zircon-type ZrSiO4, pair made of a vacancy on the O sublattice and a substitutional P impurity at the Si site (V_O–P_Si), minimum-energy configuration at every charge state by HSE06 (remark: the supercell may bias an open shell's anisotropy; not checked against measurements) → formation energy sensitivity to equibiaxial tensile strain in the (001) plane for the defect with charge 0, ∂E_form/∂ε 19 meV/%, strain derivative of the defect formation energy for uniaxial stress along [100] (tensile strain positive), charge state 0, minimum over defect orientations 4 meV/%, strain derivative of the defect formation energy for uniaxial stress along [100] (tensile strain positive), charge state 0, maximum over defect orientations 14 meV/%
tantalum disilicide (P6_222), vacancy-mediated migration of Re, occupying the Ta lattice site, associated with a missing Ta atom by optB86b-vdW on r²SCAN geometries (remark: not checked against measurements; an upper bound; activation energies built on it missed their lab check) → diffusion barrier along [001] 5.62 eV, upper bound on the barrier to 3D long-range migration, Em 5.81 eV, energy of the highest solute–vacancy exchange transition state above the lowest-energy solute–vacancy pair 5.37 eV
alpha-aluminium oxide (R-3c), substitutional Au impurity at the Al site (Au_Al), overall spin moment 0 μB when the defect charge is +2, 1 μB when it is +1 by DD-r²SCAN + one-dimensional multiphonon theory with HSE06 coupling (remark: such values missed their lab check badly, and real capture can be far faster) → hole capture cross section by direct multiphonon emission at 300 K for the defect in charge state +1 3.6e-23 cm²
germanium (100)-(2×1) with a single hydrogen on each dimer atom, etch step Br(g) → Br (on its neighbour Ge), with none of the surface's bonds parted (the first reaction of Br• near the Ge-Ge back bond of (*Ge)GeBr3; once the site has reacted with 2 HBr), in-plane supercell area: 1.28 nm2 by r²SCAN+rVV10 (remark: this method missed its lab check on barriers; a barrierless path may exist; a lower path may exist; another bond may react more easily; its electronic state is in doubt; semilocal DFT tends to lower or remove radicals' barriers; the etchant has already bound at the start; the saddle may be that of another motion) → ETS − EIS 0.46 eV
4H-silicon carbide (P6_3mc), pair made of a Si-on-C antisite defect and a Si-on-C antisite defect (Si_C–Si_C), 4H polytype, charge +1, spin 1/2, on the hexagonal site of C and the hexagonal site of C, about Cs symmetry, nucleus: C with 4 Si at 1.81 to 1.91 Å, 3.23 Å from the atom with the most spin by HSE06 → isotropic HFCC for ¹³C 0.60 MHz, ¹³C anisotropic hyperfine parameter b (A∥ = a + 2b) 2.35 MHz, Voronoi atomic spin population ρ 0.019 electrons, p-orbital spin population in the atom's PAW sphere 0.010 electrons
wurtzite GaN with Lu on 33.3% of the cation sites, (0001) film at -1% biaxial strain, one quasi-random Ga32Lu16N48 cell, uniform polarization reversal through the layered hexagonal structure by LDA (remark: the same calculation in r2SCAN+rVV10 missed its lab check; real films switch at far lower fields) → ideal coercive field from the steepest point of the switching energy profile, forward 31.8 MV/cm, intrinsic coercive field from the maximum slope of the switching path, backward 32.0 MV/cm
Cl diffusion along the Σ17 (530)[001] symmetric tilt grain boundary in bcc Mo by r2SCAN (remark: this method missed its lab check) → diffusion activation energy along [001], including any defect formation 1.55 eV, diffusion activation energy along [3-50], including any defect formation 2.33 eV, activation energy difference relative to bulk diffusion, along the easiest direction -1.52 eV, lowest grain-boundary diffusion activation energy relative to bulk, including the segregation energy -3.56 eV
H-saturated Si(100)-2×1 (two H per dimer, one on each Si), band of the bend of CH bonded to two C and Hf (the 6th highest in wavenumber of 6 such; 2 modes per cell) at the reacting site after the step Si-H* + Hf(MeCp)2Me(OMe) → Si-Hf(MeCp)2(OMe)* + CH4, slab model with a cell area of 1.2 nm² by r²SCAN+rVV10 (remark: the product may have lower forms) → harmonic band position averaged over modes with intensities as weights 805 cm⁻¹, ν̃_harm with H replaced by ²H 614 cm⁻¹
tetragonal germanium oxide, Ar in an interstitial position (Ar_i) by r²SCAN with HSE06 band edges (remark: the carriers may be the host's own; a lower state may be missing; the guest may have taken a host atom's site; the host's gap may be too narrow; the carriers probably lie mostly on the host's atoms) → transition level (2+/0) above Ev 1.98 eV, transition level (2+/0) below Ec 1.77 eV
the gas-phase oxidative addition Rh(hfac)(CO) + CH3CH2I → Rh(C2H5)(hfac)I(CO), hfac: hexafluoroacetylacetonate by ωB97X-D3(BJ) → entropy of reaction at 298 K and 1 bar -187.6 J/(mol K), ZPE correction to ΔH_rxn 5.3 kJ mol⁻¹
α-quartz silicon dioxide, pair made of H in an interstitial position and a substitutional F impurity at the O site (H_i–F_O), total spin moment of 0 μB in the +2 charge state and 1 μB in the +1 charge state, with a metastable structure in the +1 charge state by HISS (remark: one charge is never the lowest (negative U); the pair isn't bound at some charges; such values missed their lab check) → vertical optical ionization energy, electron to the conduction band, initial charge state +1 6.50 eV, Eem^vert (h⁺ capture, initial q = +1) 2.48 eV
amorphous Ga-Zn oxide (Ga:Zn = 1:2), Zn atom (bonded to 4 O at 1.93 to 2.04 Å), defect-free, quenched sample 5 by HSE06 on r²SCAN geometries (remark: such values missed their lab check; a learned potential made the glass; the sign means little, as η is near 1) → C_Q(⁶⁷Zn) 14.5 MHz
GaAlAs2:Si (P-4m2, 12.5% of Ga sites, [Si] = 1.4×10²¹ cm⁻³), chemically ordered alloy, periodic neutral impurities, r2SCAN lattice of the undoped host, spin-orbit coupling neglected by HSE06 on r²SCAN geometries (remark: not checked against measurements) → energy of the Γ valley above the CBM (undoped) 0.049 eV, Gamma-valley energy shift with respect to the CB edge due to doping -0.034 eV, height of the conduction valley at 0.94 of the Γ-to-M distance above the conduction band minimum in the pristine host 0.254 eV, Δ energy of the conduction valley 0.94 of the way from Γ to M above the CBM, doped vs. undoped 0.047 eV
Al2O3 on the Ga-terminated (001) face of GaSb, mean line of the regular O atoms inside the amorphous Al2O3 in a stack by HSE06 ΔSCF (remark: one small model of the interface) → oxygen 1s core-electron binding energy (ref. GaSb VBM, single-line experimental calibration) 531.88 eV
cell of 16 CaO formula units in the NaCl structure with 2 Be substituting for Ca, single SQS, relaxed to zero stress by PBEsol (remark: not checked against measurements) → ΔE vs. 0.875 rocksalt CaO + 0.125 wurtzite BeO 201.1 meV per formula unit
rhombohedral (R3m) InGaZnO4 in which 4% of the Zn is replaced by Sn ([Sn] = 4.9×10²⁰ cm⁻³), crystalline, Ga and Zn in distinct layers, ordered neutral dopants, lattice constants fixed at pristine r2SCAN values, SOC neglected by r2SCAN (remark: not checked against measurements) → fraction of spectral weight remaining in the unfolded band at the Fermi surface (FS) 64 %, projection of the band onto Sn atoms at the Fermi surface 7.3 %, pre-doping band weight on the replaced atom at EF 0.3 %